Calculated properties

bare Pt(111) surface, surface Pt atom (bonded to 9 Pt, and to C of the adsorbate; 0.1 Å above the adsorbate-free surface's top heavy atom; one of 5 alike) beside the adsorbed product of the step W(CO)5* → W(CO)4* + CO* (earlier: W(CO)6 dissociates at its bond to CO), adsorbate coverage of 0.94 per nm² by r2SCAN ΔSCF on r2SCAN+rVV10 geometries (remark: its lab check passed, but had no case like this; the program warned about the relaxation's electronic state; the product may have lower forms) -> binding energy of the Pt 4f7/2 photoemission line (zero at the Fermi level, calibrated using one measured line) 71.21 eV, XPS chemical shift of Pt 4f7/2 from the substrate component 0.14 eV, ΔBE_initial(Pt 4f7/2) vs. substrate peak -0.20 eV, relaxation contribution to the Pt 4f7/2 chemical shift with respect to the substrate peak 0.34 eV